According to r²SCAN and r²SCAN+rVV10, defect chalcopyrite cadmium indium telluride has a largest linear electro-optic coefficient of 6.99 pm/V, a maximum electro-optic figure of merit n³r of 172 pm/V and a largest n³r divided by the dielectric constant along the field of 15.0 pm/V.
According to r2SCAN, Ba2TiSi2O8 [P4bm] has a % change in a per 1% change in cell volume of 0.17 and a percent c-axis strain at 1% volumetric strain of 0.65.